Computed values

Compound & Case & Functional & Remark & Projectile depth d(t = 24.8 fs) [Å] & Projectile depth d(t = 32.3 fs) [Å] & Projectile depth d(t = 94.3 fs) [Å] & Projectile depth d(t = 229.3 fs) [Å] & Projectile depth d(t = 376.3 fs) [Å] & Projectile depth d(t = 520.3 fs) [Å] \\
\hline
clean Si(100)-p(2×2) with buckled dimers & one impact of a neutral 50 eV Ar atom, 30° off-normal incidence, trajectory 0.69 Å from an outermost Si and 1.27 Å from Si 1.4 Å beneath the top, 0 K substrate, depths referenced to the uppermost host atom, positive downward, negative above it & r²SCAN molecular dynamics & one trajectory, not a mean & -0.11 & 0.38 & 2.03 & 2.31 & -0.64 & -3.49 \\